Simulation summary

When orthorhombic Mo2CoPt5 (Amm2, No. 38) is calculated with SevenNet-0 (machine-learned potential), the ΔHf is -0.33 eV/atom. When tetragonal Zr4IrGa (I422, No. 97) is calculated with DFT-LDA, the ΔHf is -0.58 eV/atom. We ran GGA-PBEsol on tetragonal CaMgAsBr (P4/nmm, No. 129) and found that its ΔHf is -1.21 eV/atom. When cubic Be4Te3O (P-43m, No. 215) is calculated with GGA-PBEsol, the ΔHf is -0.58 eV/atom.